Mg₃B₂O₂ [R3̄m] (spin-orbit: if heavy) was studied in anisotropic Eliashberg theory in r2SCAN, where its anisotropic Migdal–Eliashberg critical temperature Tc (r²SCAN, SOC-corrected where applicable) equals 29.8 K.

Within anisotropic Eliashberg theory in r2SCAN, ScZr2 [P6/mmm] (spin-orbit: if heavy) is found to have an anisotropic Migdal–Eliashberg critical temperature Tc (r²SCAN, SOC-corrected where applicable) of 9.2 K.

LiMgAl6 [Fm-3m] (spin-orbit: if heavy) was studied in anisotropic Eliashberg theory in r2SCAN, where its anisotropic Migdal–Eliashberg critical temperature Tc (r²SCAN, SOC-corrected where applicable) equals 1.0 K.

Within anisotropic Eliashberg theory in r2SCAN, Sc₄Mo₅C₉ [P6̄m2] (spin-orbit: if heavy) is found to have an anisotropic Migdal–Eliashberg critical temperature Tc (r²SCAN, SOC-corrected where applicable) of 40.8 K.